Computed values

rev-vdW-DF2 predicts that the elementary step *SiBrI → *SiI + *Br on the Si/Ti-terminated (131) facet of TiSi2 (C54 structure, a < b < c) (remark: further bonds break past the saddle) has an abs(ν_imag) at the TS, rigid slab of 8 cm-1 and a net adsorbate charge at the transition state from Bader analysis of -0.77 e. rev-vdW-DF2 gives Pt(CH2CHCH2)(CH2CHCH)* → Pt(CH2CHCH2)* + CH2CHCH* on Si-terminated PtSi(011) (lattice parameters b < a < c) (remark: the barrier may be far too high, as the path may not begin at the reactant's lowest pose) an abs(ν_imag) at the TS, rigid slab of 37 cm-1 and a zero-point vibrational energy correction to the forward reaction barrier of -0.02 eV.